Computed values

Q: What does DFT-PBEsol give for cubic Cr3Ni in Pm-3n, No. 223 (-0.5% biaxial strain in the (001) plane)?
A: The power reflection coefficient at 589 nm is 71.41 %, the index of refraction at 589 nm is 3.405, the optical constant k at λ = 589 nm is 5.314, the index of refraction at 193 nm is 0.892 and the optical constant k at λ = 193 nm is 2.375.

Q: What does DFT-HSE06 give for monoclinic CuNbO3 in P21/c, No. 14?
A: The computed band gap is 1.83 eV.
In the lab, CuNbO3 (phase not stated) shows a band gap of 2.0 eV (approximate).

Task: estimate the sX-LDA result for trigonal Ba3FeSn2O9 in P-3m1, No. 164 (at 10 GPa).
Answer: maximum site-projected spin moment 4.403 μB

Task: estimate the DFT-HSE06 result for tetragonal Ba2Pt2Pd2P3 in I-4m2, No. 119.
Answer: near-Fermi-level density of states (DOS, window half-width ≈ 0.2 eV) 0.294 states/eV per atom

Q: What does r2SCAN+D3(BJ)-ATM give for trigonal TiPt2S2Se4 in P3m1, No. 156 (at 1 GPa)?
A: The cell volume per atom is 20.4 Å3/atom.

Task: estimate the DFT-PBEsol result for tetragonal NiCu4 in P42/m, No. 84 (at 12 GPa).
Answer: cell volume per atom 10.5 Å3/atom

Task: estimate the GFN1-xTB (tight binding) result for cubic ordered GaAs0.75Sb0.25 in P-43m, No. 215.
Answer: arithmetic mean of the Voigt and Reuss shear moduli 25.19 GPa, Young's modulus (Voigt–Reuss–Hill average) 65.87 GPa, elastic stiffness constant C11 81.37 GPa, elastic stiffness constant C12 44.79 GPa, elastic stiffness constant C44 31.22 GPa and VRH Poisson's ratio 0.307

Task: estimate the DFT-r2SCAN result for tetragonal Zr5Au3 in P4/mmm, No. 123.
Answer: cell volume per atom 20.8 Å3/atom

Task: estimate the DFT (LDA) result for rhombohedral Pt2AgIn4 in R-3m, No. 166.
Answer: heat of formation -0.30 eV/atom

Task: estimate the LAK result for tetragonal Sr3Ga2Se6 in I4/mmm, No. 139.
Answer: near-Fermi-level density of states (DOS, window half-width ≈ 0.4 eV) 0.178 states/eV per atom

Q: What does DFT-r2SCAN give for monoclinic Sc3Au2Zn2In2 in Cm, No. 8?
A: The heat of formation is -0.60 eV/atom.

Q: What does SevenNet-l3i5 (machine-learned potential) give for double perovskite barium manganese tungstate in Fm-3m, No. 225 (remark: not the ground state)?
A: The cell volume per atom is 14.5 Å3/atom.

Task: estimate the DFT-PBEsol result for hexagonal In2CN2O2 in P63/mmc, No. 194.
Answer: bulk modulus K 141 GPa

Q: What does DFT-r2SCAN give for hexagonal LaFe2Ge in P63/mmc, No. 194?
A: The heat of formation is -0.16 eV/atom.

Task: estimate the DFT-r2SCAN result for tetragonal Sr2FeTaO6 in P4/mmm, No. 123 (+3% biaxial strain in the (001) plane).
Answer: near-Fermi-level density of states (DOS, window half-width ≈ 0.2 eV) 0.103 states/eV per atom, spin polarization around the Fermi energy -56.25 %, maximum site-projected spin moment 4.110 μB, strain energy 22.95 meV per atom and avg. in-plane stress (+ = tension) 9.478 GPa

Task: estimate the DFT-PBEsol result for tetragonal Ba2GaO3Br in P4/nmm, No. 129 (at 9 GPa).
Answer: cell volume per atom 16.4 Å3/atom